Q: What does DD-PBE0 on HSE06 geometries give for a pair made of B incorporated on the Si sublattice and a N vacancy in beta-trisilicon tetranitride (P6_3/m) (charge -1, spin 1/2, on the N site with 3 Si at a mean 1.73 Å, about Cs symmetry, nucleus: N with 3 Si at 1.71 to 1.80 Å, 1.8 Å from the atom with the most spin, mean of 2 alike) (remark: this charge is never the stable one)?
A: The a_iso(¹⁴N) is 22.8 MHz, the dipolar hyperfine coupling T of ¹⁴N (A∥ = A_iso + 2T) is 1.38 MHz, the e²Qq/h (¹⁴N) is -2.25 MHz and the net unpaired spin inside the atomic Voronoi polyhedron is 0.035 electrons.

Task: estimate the r²SCAN + SOC + Boltzmann transport result for Pt2Al3 (P-3m1) (remark: the same calculation in r2SCAN missed its lab check).
Answer: ρa(373 K), phonon-limited 7.25 μΩ cm, c-axis phonon-limited resistivity at 373 K 14.8 μΩ cm and phonon-limited electrical resistivity at 373 K, averaged over directions 8.74 μΩ cm

Q: What does transition-state theory on rev-vdW-DF2//r²SCAN+rVV10 give for tetrakis(dimethylamido)zirconium adsorbed on a full inhibitor layer of bis(dimethylamino)dimethylsilane (bound by SiMe2(NMe2)2 → SiC4H12N* + C2H6N*; 1.3 per nm²), less one molecule per cell, on bare W(110) (1.48 nm² cell, gas at 10 Pa) (remark: not checked against measurements; its electronic state is in doubt; with estimated vibrations)?
A: The base-10 logarithm of the equilibrium fractional coverage of the intact adsorbate at 250 °C, without reactions is -0.1.

Task: estimate the r²SCAN+rVV10 result for the reaction Si-O + H2O → Si-OH + H-O of one molecule with one Si-O bond in Si2N2O with an amorphous structure (representative site, bond length 1.61 Å, first shell of attacked Si: 3 O + 1 N, first shell of leaving O: 2 Si at 122° to the bond, product-state value) (remark: a learned potential made the glass; other bonds change too; the attacked bond doesn't fully break).
Answer: Si–O distance for the scissile bond (attacked to departing atom) 1.74 Å, interatomic distance from the attacked Si center to the O of the reacting molecule 1.84 Å, O(molecule)–H(transferred) distance 3.47 Å and r(leaving O···transferred H) 0.99 Å

Task: estimate the HSE06 on r²SCAN+rVV10 geometries result for La- and Nb-codoped o-HfO2 (Pca2₁), La at 3.12% and Nb at 3.12% of the cation sublattice (σ = 0, Hf30LaNbO64 SQS (one configuration), lowest path found for P reversal of 32 f.u., no constraint on the path) (remark: not checked against measurements).
Answer: ferroelectric switching energy barrier 67.7 meV per formula unit

Task: estimate the r²SCAN+rVV10 result for single Sr atom on freestanding 1H-WS2 monolayer with an S divacancy formed by removing the top and bottom S atoms of one column (at the energy maximum along the penetration reaction coordinate).
Answer: perpendicular distance from the mid-plane of the sheet 0.00 Å, q_Bader(Sr) 1.03 e, Sr magnetic moment (Hirshfeld) 0.00 μB, net magnetic moment (spin) 0 μB, r_min(Sr–W) 2.47 Å and r_min(Sr–S) 3.04 Å

Task: estimate the r²SCAN ΔSCF on r²SCAN+rVV10 geometries result for a surface Ru atom (bonded to H and 9 Ru, and to B of the adsorbate; 1.2 Å below the adsorbate-free surface's top heavy atom) beside intact adsorbed B2H6 on O(2×2)/Ru(0001) surface with hcp-site O at 1/4 ML coverage (adsorbate coverage of 0.99 per nm²) (remark: its lab check passed, but had no case like this; at best metastable, as a reacted form is lower).
Answer: Ru 3d5/2 binding energy (referenced to the Fermi level, calibrated to one measured line) 279.62 eV, Ru 3d5/2 CLS relative to the substrate component -0.37 eV, initial-state component of the Ru 3d5/2 binding energy shift with respect to the substrate line -0.39 eV and ΔBE_final(Ru 3d5/2) vs. substrate peak 0.02 eV

Task: estimate the r²SCAN on rescaled RPBE geometries result for the bound vacancy–carbon pair in cobalt metal (Fm-3m) (ferromagnetic, C coordinated by 5 Co, including the vacancy formation energy, C referenced to diamond) (remark: not checked against measurements; this functional tends to overestimate metals' moments).
Answer: solution energy without ZPE correction 2.96 eV

Q: What does one-shot HSE06 on r²SCAN+rVV10 orbitals and geometries give for a free-standing (100) film of 12 cation layers cut from rock salt (Fm-3m) GaN (bare) (remark: not checked against measurements)?
A: The specific surface energy (mean of both faces) is 1.0 J/m^2, the total energy with respect to the bulk wurtzite structure (space group P63mc) is 1066.5 meV per cation and the energy of the crystal that it was cut from relative to the bulk wurtzite (P63mc) phase is 971.7 meV per cation.

Q: What does B2GP-PLYP-D3(BJ)//ωB97X-D3(BJ) give for the gas-phase dissociative electron attachment e⁻ + WOF4(OMe2) → WOF4⁻ + Me2O (remark: not checked against measurements)?
A: The thermochemical threshold at 0 K is -1.31 eV.

Q: What does DD-PBE0 give for hydrogen interstitial defect in amorphous In-Ga-Zn oxide of metal composition In:Ga:Zn = 5:1:6 (independent structural model 5 with 162 atoms) (remark: a learned potential made the glass; not checked against measurements)?
A: The depth of the (+1/-1) level below the conduction band edge with each charge state at its most stable site and only the hydride counted at -1 is -0.51 eV and the Ec − E(+1/-1), lowest-energy site for each charge state is -0.27 eV.

Task: estimate the rev-vdW-DF2 result for the band of the umbrella of SiH3 bonded to Si (one mode per cell) at the reacting site after the step SiH4(g) → SiH3* + H* (at the two atoms of one dimer (bare Si and bare Si)) on clean Si(001)-2×1 (2.4 nm² cell) (remark: the product may have lower forms).
Answer: wave number (harmonic) 835 cm⁻¹

Q: What does PBEsol ΔSCF on r²SCAN+rVV10 geometries give for a surface O atom (bonded to Ga, Zn and In, and to Ga of the adsorbate; 1.7 Å below the adsorbate-free surface's top heavy atom) beside intact adsorbed GaCl3 on bare amorphous InGaZnO4 (coverage 0.86 per nm²) (remark: its lab check passed, but had no case like this; one small patch, and a learned potential made the glass; partly dissociated, with a bond stretched by over 18%)?
A: The O 1s core-electron binding energy (CEBE) from the adsorbate-free substrate's vacuum level on a scale anchored to one measured line is 536.77 eV and the O 1s CLS relative to the substrate component is 0.68 eV.

Q: What does r²SCAN give for a Ga atom (bonded to 4 O at 1.80 to 1.93 Å) in glassy Ga2O3 (quenched sample no. 1, free of defects) (remark: such values missed their lab check; a learned potential made the glass)?
A: The ⁷¹Ga quadrupole coupling C_Q (eQV_zz/h) is -17.2 MHz and the η (EFG) is 0.29.

Q: What does ωB97X-D3(BJ) give for gaseous InCl(OH)2⁻ (doublet, anion of: chlorodihydroxoindium)?
A: The net Hirshfeld charge on the In atom is 0.28 e, the net Hirshfeld charge on the Cl atom is -0.46 e, the net Hirshfeld charge per coordinated OH group is -0.41 e, the Hirshfeld atomic spin population of indium is 0.72, the Hirshfeld atomic spin population of chlorine is 0.10 and the net Hirshfeld spin on each coordinated OH group is 0.08.

Task: estimate the LDA on r²SCAN+rVV10 geometries result for a free-standing (-111) film of 6 cation layers cut from monoclinic (P21/c) Hf0.5Zr0.5O2 (Hf and Zr in alternate planes, bare, doped with 2 N for O and 1 O vacancy per 44 Å² cell, dopants in the second cation layer) (remark: not checked against measurements; includes a move of the O vacancy to the surface).
Answer: energy to dissolve nitrogen, consuming NH3 and producing H2O 2.655 eV per N and change in vacuum-level offset upon doping (face nearer the dopants minus far face) -0.51 eV

Q: What does B2GP-PLYP-D3(BJ)//ωB97X-D3(BJ) give for the reaction CClI3(g) + e⁻ → CClI2(g) + I⁻(g) (remark: not checked against measurements)?
A: The thermochemical threshold at 0 K is -1.27 eV.

Task: estimate the r²SCAN+rVV10 result for Mo(110) + 0.5 ML O (2×1, 3-fold hollow) + 14.3 Cl(ads) per nm² (surface area of 1.12 nm² per cell) (remark: a rebuilt layer, which a real surface needn't reach; this method missed its lab check on level shifts).
Answer: E_vac − EF 5.72 eV and work-function difference, modified minus unmodified surface 0.55 eV

Q: What does LAK on r²SCAN geometries give for an In atom (bonded to 6 O; 3.31 Å from the defect) at an O vacancy holding one H (charge +1; as H on metal; the missing O was bonded to 2 In and 1 Zn; nearest metals Zn at 1.8 Å, In at 2.0 Å, In at 2.3 Å, In at 3.3 Å and Zn at 3.5 Å) in a-In–Ga–Zn–O with cation ratio In:Ga:Zn = 2:1:3 (remark: such values missed their lab check, which had only other elements; a learned potential made the glass)?
A: The ¹¹⁵In quadrupole coupling C_Q (eQV_zz/h) is -211 MHz.

Task: estimate the a mean-field microkinetic model on optB88-vdW//rev-vdW-DF2 (worse than guessing on published processes) result for the MoSi2 film grown by thermal ALD from sequential Mo(PF3)6 and SiH2I2 exposures, in that order, on Si-terminated tetragonal-phase MoSi2(112) (doses: 10 Pa for 2 s then 100 Pa for 10 s, with 5 s purges) (remark: this model missed its lab check; saturation is unsure, as dense layers rebuild the surface; no growth of MoSi2; that may be false, as this functional puts deposition too far uphill; not yet steady).
Answer: net growth per cycle of molybdenum at a deposition temperature of 200 °C 0.00 atoms/nm² and net growth per cycle of silicon at a deposition temperature of 200 °C 0.00 atoms/nm²

Task: estimate the rev-vdW-DF2 result for an adlayer of cod on Pt(111) (1.29 nm² cell, cod: 1,5-cyclooctadiene) (remark: a forced packing, past saturation).
Answer: Φ(θ = 3.9 nm⁻²) 4.20 eV, adsorbate Bader charge, averaged over the adlayer, at 3.9 adsorbates/nm² -0.01 e, Φ(θ = 4.7 nm⁻²) 4.08 eV and adsorbate Bader charge, averaged over the adlayer, at 4.7 adsorbates/nm² -0.03 e

Task: estimate the ωB97M-V//PBE0-D3(BJ) result for the gas-phase reaction Al(hfac)Cl2 → AlCl2 + hfac (hfac: hexafluoroacetylacetonate) (remark: not checked against measurements).
Answer: enthalpy of reaction at 298 K 577.7 kJ/mol

Task: estimate the HSE06 on r²SCAN geometries result for a Zn atom (neighbours O at 1.98, 2.00, 2.01 and 2.18 Å; nearest metal Zn at 2.71 Å; 3.96 Å from the defect) at interstitial H (charge 0; as H on metal; nearest metals Zn at 1.7 Å, Zn at 1.7 Å, Ga at 2.9 Å, Zn at 3.0 Å and Zn at 3.1 Å) in amorphous ternary oxide containing gallium and zinc in a mole ratio of 1 to 5 (remark: a learned potential made the glass; the structure isn't a minimum in HSE06; this form is never the stable one in HSE06).
Answer: s-orbital spin population in the atom's PAW sphere -0.002 electrons, α minus β p-electron population in the atom's PAW sphere 0.000 electrons and atomic d spin population ρd within the PAW radius 0.003 electrons

Q: What does r²SCAN+rVV10 give for a shorted capacitor of tetragonal (P4mm) PbTiO3 (001) between Ir(001) electrodes (17 cation planes thick, ending in TiO2, fcc Ir strained to fit the film, abrupt single-domain model, at the interface that the polarization points toward) (remark: not checked against measurements)?
A: The distance between the film's outermost cation plane and the first electrode plane is 1.90 Å, the first-layer buckling of the electrode is 0.00 Å, the net Bader charge on the half of the electrode adjacent to the interface is -0.46 e/nm², the average atoms-in-molecules (AIM) charge q(O) of the film's outermost oxygen is -1.17 e and the maximum height of the film's O atoms above its outermost cation plane is -0.24 Å.